Crystal & Symmetry & Theory & Result \\
\hline
Ba2N & R-3m & r2SCAN+rVV10 & computed electronic band gap of a single layer 0.00 eV \\
Hf2PTe2 & R-3m & r2SCAN+rVV10 & computed electronic band gap of a single layer 0.00 eV \\
PdTeSe & P3m1 & r2SCAN+rVV10 & computed electronic band gap of a single layer 0.47 eV; computed minimum vertical band gap of the free-standing layer 0.97 eV \\
Ca2CuO2Br2 & I4/mmm & HSE06 & computed electronic band gap of a single layer 3.03 eV \\
ZnSb2F12 & P-1 & HSE06 & computed electronic band gap of a single layer 6.84 eV \\
LaYC & P3m1 & r2SCAN+rVV10 & computed electronic band gap of a single layer 0.00 eV \\
TiMo2Te6 & C2/m & r2SCAN+rVV10 & computed electronic band gap of a single layer 0.00 eV \\
C3H3F3NNaO3S & Pnma & HSE06 & computed electronic band gap of a single layer 7.03 eV \\
ThOBr & R-3m & HSE06 & computed electronic band gap of a single layer 1.45 eV \\
SnS & Cmcm & HSE06 & computed electronic band gap of a single layer 2.08 eV \\
GdPSe2S2 & P-1 & HSE06 & computed electronic band gap of a single layer 2.98 eV \\
Ta2NiS4 & P-3m1 & r2SCAN+rVV10 & computed electronic band gap of a single layer 0.00 eV \\
Tl2S & P31m & HSE06 & computed electronic band gap of a single layer 2.02 eV \\
AsP3 & Pm & HSE06 & computed electronic band gap of a single layer 1.50 eV \\
FeTe & Cmme & r2SCAN+rVV10 & computed electronic band gap of a single layer 0.61 eV; computed energy gap of an isolated layer including spin–orbit effects 0.61 eV \\
TlCl & Cmcm & r2SCAN+rVV10 & computed electronic band gap of a single layer 3.88 eV; computed energy gap of an isolated layer including spin–orbit effects 3.61 eV \\
GeSbTe & Pnna & HSE06 & computed electronic band gap of a single layer 1.89 eV \\
FeOCl & Pmmn & HSE06 & computed electronic band gap of a single layer 2.98 eV \\
Ti2SbS6 & C2/m & r2SCAN+rVV10 & computed electronic band gap of a single layer 0.00 eV \\
InGa2PaCl8 & P2/m & HSE06 & computed electronic band gap of a single layer 2.24 eV \\
C12H6F2N2O4Zn & Fdd2 & HSE06 & computed electronic band gap of a single layer 4.64 eV \\
Sr2RhSi & R3m & r2SCAN+rVV10 & computed electronic band gap of a single layer 0.00 eV \\
FeCH3PO3·H2O & P21 & HSE06 & computed electronic band gap of a single layer 3.80 eV \\
C5H4CuN2O4 & P21/c & HSE06 & computed electronic band gap of a single layer 3.51 eV \\